Computed values

[PBEsol+D3] wurtzite magnesium selenide (P63mc), tin substitutional on selenium, sublattice concentration 1/24: total spin moment m_s of the cell = 2 μB, largest local spin magnetic moment μ_spin = 1.045 μB
[TPSS] wolframite indium tantalate, iridium substitutional on tantalum, sublattice concentration 1/4: total spin moment m_s of the cell = 2 μB, largest local spin magnetic moment μ_spin = 1.056 μB
[r2SCAN] Zn2Si2As3Sb (C2), Ge substituting for Sb, 1 in 4 (remark: doubtful): total spin moment m_s of the cell = 0.237 μB, largest local spin magnetic moment μ_spin = 0.056 μB
[PBEsol] Cu2ZnSnS4 (I-42m), Pd substituting for Zn, 1 in 4 (remark: doubtful: the moment doesn't fit the electron count, so bands are partly filled on this k-mesh): total spin moment m_s of the cell = 0.593 μB, largest local spin magnetic moment μ_spin = 0.145 μB
[PBEsol] CoTeMoO6, neutral missing molybdenum atom in a sheet, 36 atoms/cell (remark: not the ground state): total spin moment m_s of the cell = 14 μB, largest local spin magnetic moment μ_spin = 2.545 μB
[GAM] rhombohedral Zn25Fe2Se27 (R3m), dopants far apart: total spin moment m_s of the cell = 8 μB, largest local spin magnetic moment μ_spin = 3.351 μB
[r2SCAN+rVV10] CaMo2O4 (Imma), V substituting for Mo, 1 in 8: total spin moment m_s of the cell = 1 μB, largest local spin magnetic moment μ_spin = 1.633 μB
[PBEsol] RuTlF6 (R-3), Pb substituting for Ru, 1 in 4: total spin moment m_s of the cell = 8 μB, largest local spin magnetic moment μ_spin = 1.634 μB
[r2SCAN+D3(BJ)] CaGe2O5 (P-1), Cu substituting for Ge (site 3 of 3), 1 in 8: total spin moment m_s of the cell = 3 μB, largest local spin magnetic moment μ_spin = 1.010 μB
[r2SCAN+D3(BJ)] trigonal TiSn3S8 (P3m1), chlorine substitutional on sulfur (site 7 of 8), sublattice concentration 1/24 (remark: doubtful): total spin moment m_s of the cell = 0.121 μB, largest local spin magnetic moment μ_spin = 0.079 μB
[PBEsol] tetragonal gadolinium vanadate (I41/amd), phosphorus substitutional on oxygen, sublattice concentration 1/24: total spin moment m_s of the cell = 43 μB, largest local spin magnetic moment μ_spin = 6.879 μB
[rVV10] 1T-platinum disulfide (P-3m1), vanadium substitutional on platinum, 25% V-doped (remark: doubtful: the moment doesn't fit the electron count, so bands are partly filled on this k-mesh): total spin moment m_s of the cell = 1.207 μB, largest local spin magnetic moment μ_spin = 1.292 μB
[rVV10] hexagonal tungsten diselenide (P-6m2), neutral missing tungsten atom (site 2 of 3), 36 atoms/cell (remark: doubtful): total spin moment m_s of the cell = 0.106 μB, largest local spin magnetic moment μ_spin = 0.013 μB
[r2SCAN+rVV10] trigonal MnNiCl6 (P-31m), neutral hydrogen interstitial, 24 atoms/cell: total spin moment m_s of the cell = 16 μB, largest local spin magnetic moment μ_spin = 3.660 μB
[TASK] trigonal TiMoSTe3 (P3m1), tantalum substitutional on titanium, sublattice concentration 1/4 (remark: doubtful: the moment doesn't fit the electron count, so bands are partly filled on this k-mesh): total spin moment m_s of the cell = 1.165 μB, largest local spin magnetic moment μ_spin = 0.271 μB
[LDA+SOC] VW3Se8 (Pmm2), neutral W vacancy (site 3 of 3), 24-atom cell (remark: doubtful): total spin moment m_s of the cell = 0.059 μB
[PBEsol] In3Ga2Al3P8 (Pm), neutral P vacancy (site 4 of 8), 32-atom cell (remark: doubtful): total spin moment m_s of the cell = 0.491 μB, largest local spin magnetic moment μ_spin = 0.045 μB
[WC] cubic Zr3Au2Al (Fd-3m), lithium substitutional on gold, sublattice concentration 1/8 (remark: doubtful: the moment doesn't fit the electron count, so bands are partly filled on this k-mesh): total spin moment m_s of the cell = 0.737 μB, largest local spin magnetic moment μ_spin = 0.063 μB
[r2SCAN] monoclinic WAlO4 (C2/m), magnesium substitutional on tungsten, 25% Mg-doped: total spin moment m_s of the cell = 0.000 μB, largest local spin magnetic moment μ_spin = 0.083 μB
[PBEsol+D3(BJ)] monoclinic K2Na3AuO4 (C2/m), neutral potassium interstitial, 30 atoms/cell: total spin moment m_s of the cell = 0.998 μB, largest local spin magnetic moment μ_spin = 0.376 μB
[r2SCAN+D3(BJ)-ATM] rhombohedral Cs3TeO3F3 (R3), chlorine substitutional on oxygen, sublattice concentration 1/9: total spin moment m_s of the cell = 1 μB, largest local spin magnetic moment μ_spin = 0.156 μB
[r2SCAN+D3(BJ)] rhombohedral MgVI4 (R-3m), scandium substitutional on magnesium, sublattice concentration 1/4: total spin moment m_s of the cell = 13 μB, largest local spin magnetic moment μ_spin = 2.827 μB
[PBEsol] CdSiP2 (I-42d), Mn substituting for Si, 1 in 10: total spin moment m_s of the cell = 3 μB, largest local spin magnetic moment μ_spin = 2.631 μB
[r2SCAN] Mg2CoWO6 (R3), Ni substituting for Mg (site 1 of 2), 1 in 8: total spin moment m_s of the cell = 14 μB, largest local spin magnetic moment μ_spin = 2.590 μB